Computed values

[r2SCAN+rVV10] As1 P2 Te3 Y6 in C2/m, no. 12: interband imaginary permittivity ε″ at 3 eV = 6.9, interband imaginary permittivity ε″ at 5 eV = 10
[r2SCAN+rVV10] Cs3Ce2ScTe6 in C2/m: cell volume per atom = 39.9 Å³/atom